Simulation summary

compound	space group	case	theory	result
TaNbN2	P-3m1	+0.75% biaxial strain in the (11-20) plane	optB88-vdW	density of electronic states g(E) within roughly 0.2 eV on either side of the Fermi level 0.272 states/eV per atom; strain energy per atom 2.195 meV per atom; mean in-plane stress (negative in compression) 4.429 GPa
tetragonal lanthanum cobalt boride (LaCo2B2)	I4/mmm, tetragonal	+3% uniaxial strain along [001]	LAK	density of electronic states g(E) within roughly 0.2 eV on either side of the Fermi level 0.435 states/eV per atom
1T-molybdenum disulfide	-	at 2 GPa	DFT-LDA	density of electronic states g(E) within roughly 0.2 eV on either side of the Fermi level 0.451 states/eV per atom; mean Fermi speed 3.858 10⁵ m/s
LuNi4Ga2Al	R-3m	-0.5% biaxial strain in the (10-10) plane	DFT (PBEsol)	density of electronic states g(E) within roughly 0.2 eV on either side of the Fermi level 0.498 states/eV per atom; strain energy per atom 0.381 meV per atom; mean in-plane stress (negative in compression) -0.920 GPa
tetragonal Ba6MgHg intermetallic	I4/mmm, tetragonal	-	r2SCAN meta-GGA	density of electronic states g(E) within roughly 0.2 eV on either side of the Fermi level 1.253 states/eV per atom; isotropic shear modulus μ (Hill approximation) 7.67 GPa; polycrystalline Young's modulus (Hill) 18.82 GPa; elastic constant C11 21.99 GPa; elastic constant C12 7.77 GPa; elastic constant C13 6.96 GPa
tetragonal bismuth iron aluminum oxide (Bi2FeAlO6)	P4/mmm, tetragonal	-	r2SCAN meta-GGA	density of electronic states g(E) within roughly 0.2 eV on either side of the Fermi level 0.054 states/eV per atom; spin polarisation in the vicinity of the Fermi level 60.14 %; largest local spin magnetic moment μ_spin 4.129 μB
Zr4WN4	I4/m	-	vdW-DF3-opt2	density of electronic states g(E) within roughly 0.2 eV on either side of the Fermi level 0.212 states/eV per atom
orthorhombic LiMgIr4Sn4 intermetallic	Pmm2, orthorhombic	+1.5% biaxial strain in the (001) plane	BLYP	density of electronic states g(E) within roughly 0.2 eV on either side of the Fermi level 0.449 states/eV per atom